DFT results

FeBe5 [F-43m], (110) surface, ending in 2 Be over FeBe3
functional: r2SCAN
electron work function: 4.4 eV

polar orthorhombic hafnium oxide [No. 29], interstitial Be (Be_i) diffusion, 2+ charge state
functional: HSE06
migration barrier Em in the [0 0 1] direction: 0.87 eV